Simulation summary

| Compound | Space group | System | Theory | Remark | Result |
|---|---|---|---|---|---|
| HfZrO4 | Pc | vacancy of Zr next to interstitial H, polar orthorhombic phase, Hf and Zr in alternate (001) planes, charge -1, atom: O with 1 O at 1.49 Å, 1 Zr at 2.14 Å and 2 Hf at 2.22 to 2.80 Å, 2.1 Å from the defect | PBEsol ΔSCF on r2SCAN geometries | such values missed their lab check | core-level O 1s binding-energy shift (relative to the same site in the perfect crystal) 1.98 eV; core-level O 1s binding-energy shift (relative to the mean over O's sites in the perfect crystal) 1.76 eV |
| a-InGaZnO4 cooled at a rate of 270 × 10¹² K/s | - | O atom (neighbours Ga at 1.78 Å (which has 4 O), Zn at 1.93 Å (5 O), In at 2.16 Å (5 O); 2.53 Å from the defect) at interstitial H (charge -1; as H on metal; nearest metals Zn at 1.7 Å, In at 1.8 Å, Ga at 3.0 Å, Zn at 3.0 Å and Ga at 3.5 Å) | r2SCAN ΔSCF | not checked against measurements; a learned potential made the glass; usually not the lowest form at this charge; without the cell's charged background, about 0.2 eV higher per unit of positive charge | core-level O 1s binding-energy shift (relative to its element's mean in the defect-free film) -0.22 eV |
| amorphous SiO2 surface at a coverage of 4.1 OH per nm² | - | O atom (in C4H10O2Si; bonded to C and Si; one of 2 alike) of the adsorbed product of the step O-H* + O-Si(OEt)3* → (O)2Si(OEt)2* + EtOH (earlier: Si(OEt)4 binds at O-H and loses OEt as EtOH), adsorption density 0.69 nm⁻² | r2SCAN ΔSCF on r2SCAN+rVV10 geometries | not checked against measurements; one small patch, and a learned potential made the glass; the surface is metastable, as it has a lower form; the product may have lower forms | core-level O 1s binding-energy shift (relative to O bonded to C and Si in gaseous Si(OEt)4) 0.53 eV; initial-state part of the O 1s shift (relative to O bonded to C and Si in gaseous Si(OEt)4) 1.03 eV; final-state (screening) part of the O 1s shift (relative to O bonded to C and Si in gaseous Si(OEt)4) -0.50 eV |
| clean Ir(111) | - | O atom (in O2; bonded to O, and to Ir of the surface) of reacted O3 (split into O2 (on Ir) and O (on Ir)), adsorption density 0.98 nm⁻² | PBEsol ΔSCF on r2SCAN+rVV10 geometries | not checked against measurements; other products may be lower | core-level O 1s binding-energy shift (relative to O bonded to O in gaseous O3, after adding the adsorbate-free surface's work function) -5.44 eV |
| a-In-Zn-O (cation ratio In:Zn = 1:3) | - | O atom (neighbours Zn at 1.89 Å (which has 4 O), Zn at 1.98 Å (5 O), In at 2.13 Å (6 O), In at 2.22 Å (4 O); 3.19 Å from the defect) at an O vacancy (charge 0; the missing O was bonded to 2 In and 2 Zn; nearest metals Zn at 1.5 Å, In at 1.9 Å, In at 2.4 Å, Zn at 2.6 Å and Zn at 3.0 Å) | LAK ΔSCF on r2SCAN geometries | not checked against measurements; a learned potential made the glass; it may ionize in a larger cell; includes a lasting rearrangement of the glass | core-level O 1s binding-energy shift (relative to its element's mean in the defect-free film) -0.36 eV |
| HfO2/SiO2 gate stack on Si0.75Ge0.25(001) biaxially strained to Si | - | O atom (bonded to 2 Si at 1.63 to 1.67 Å with an angle of 141°; 3.4 Å from the defect's centre; 1.0 Å into the amorphous SiO2 from the Si0.75Ge0.25/SiO2 interface at the channel's upper face) at a Si dangling bond (backed by two Si and one Ge) (charge 0; spin moment 1 μB; 0.5 Å into the Si0.75Ge0.25 from the Si0.75Ge0.25/SiO2 interface at the channel's upper face) in a stack | HSE06 ΔSCF | atoms' shifts narrowly missed their lab check; one small model of the interface; the alloy is an ordered stand-in; the mean of any spin-split line | core-level O 1s binding-energy shift (relative to the same atom without the defect) -0.02 eV |
| amorphous In-Ga-Zn-O (In:Ga:Zn = 4:1:1) | - | O atom (neighbours Zn at 1.98 Å (which has 5 O), In at 2.13 Å (4 O), In at 2.16 Å (6 O), In at 2.22 Å (6 O); 2.96 Å from the defect) at an O vacancy (charge 0; the missing O was bonded to 2 In, 1 Ga and 1 Zn; nearest metals Ga at 1.3 Å, In at 2.0 Å, In at 2.4 Å, Zn at 2.5 Å and In at 3.5 Å) | HSE06 ΔSCF on r2SCAN geometries | not checked against measurements; a learned potential made the glass | core-level O 1s binding-energy shift (relative to its element's mean in the defect-free film) 0.06 eV |
| bare Si(100), with buckled dimers (p(2×2)) | - | O atom (bonded to H and C) of intact adsorbed hexafluoroacetylacetone (enol), coverage 0.85 per nm² | PBEsol ΔSCF on r2SCAN+rVV10 geometries | not checked against measurements | core-level O 1s binding-energy shift (relative to O bonded to H and C in gaseous Hhfac) -2.55 eV |